Crystal & System & Method & Remark & Result \\
\hline
amorphous HfO2 with 6.7 OH groups/nm² & I atom (bonded to Hf, and to Hf of the surface) of intact adsorbed HfI4, adsorbate coverage of 0.84 per nm² & PBEsol ΔSCF on r²SCAN+rVV10 geometries & not checked against measurements; one small patch, and a learned potential made the glass & ΔBE(I 3d5/2) vs. I bonded to Hf in HfI4(g) -2.73 eV \\
O-precovered Ru(0001) (0.25 ML, hcp sites, 2×2) & I atom (bonded to C, and to Ru of the surface) of intact adsorbed EtI, adsorbate coverage of 0.99 per nm² & r²SCAN ΔSCF on r²SCAN+rVV10 geometries & not checked against measurements & core-level I 3d5/2 binding-energy shift (relative to I bonded to C in gaseous EtI, after adding the adsorbate-free surface's work function) -0.85 eV; initial-state part of the I 3d5/2 shift (relative to I bonded to C in gaseous EtI, after adding the adsorbate-free surface's work function) 1.97 eV; final-state (screening) part of the I 3d5/2 shift (relative to I bonded to C in gaseous EtI, after adding the adsorbate-free surface's work function) -2.82 eV \\
Mo(110), with half a layer of O in threefold hollows (2×1) & I atom (bonded to Si) of intact adsorbed SiH2I2, coverage 0.89 per nm² & RPBE ΔSCF on r²SCAN+rVV10 geometries & not checked against measurements; at best metastable, as a reacted form is lower & I 3d5/2 binding energy shift relative to I bonded to Si in gas-phase SiH2I2 (work function of the adsorbate-free surface added) -1.20 eV \\
amorphous SiO2 with 4.1 OH groups/nm² & I atom (bonded to Hf; I-Hf 2.82 Å; one of 2 alike) of intact adsorbed HfI4, adsorbate coverage of 0.69 per nm² & PBEsol ΔSCF on r²SCAN+rVV10 geometries & not checked against measurements; one small patch, and a learned potential made the glass; the surface is metastable, as it has a lower form & ΔBE(I 3d5/2) vs. I bonded to Hf in HfI4(g) -2.11 eV \\
clean NiAl(110) & I atom (bonded to Si; one of 3 alike) of intact adsorbed SiI4, adsorbate coverage of 1.08 per nm² & RPBE ΔSCF on r²SCAN+rVV10 geometries & not checked against measurements; at best metastable, as a reacted form is lower & I 3d5/2 binding energy shift relative to I bonded to Si in gas-phase SiI4 (work function of the adsorbate-free surface added) -1.84 eV \\